DFT results

Crystal; System; Theory; Remark; C_Q(⁷¹Ga) [MHz]
non-crystalline InGaZnO₄; "Ga atom (bonded to 4 O; 3.94 Å from the defect) at interstitial H (charge -1; as H on metal; nearest metals Ga at 1.8 Å, In at 2.0 Å, Ga at 2.9 Å, In at 2.9 Å and In at 3.0 Å)"; LAK on r²SCAN geometries; "such values missed their lab check; a learned potential made the glass; usually not the lowest form at this charge"; -27.5